Crystal	Symmetry	System	Method	Result
Mg2Zn2SSeTe2	P4mm	1 + 1 superlattice	PBE	crystallographic density Dx 4.971 g/cm³; mean distance to the closest neighbouring atom 2.641 Å; lattice parameter a 3.919 Å; cell parameter along the c axis 11.87 Å; average Mg nearest-neighbor distance 2.641 Å; average Zn nearest-neighbor distance 2.580 Å
gallium selenide (GaSe)	-	two-dimensional crystal, bilayer, 0° twist, Se at the hollow site	LDA	theoretical Eg (direct) 1.370 eV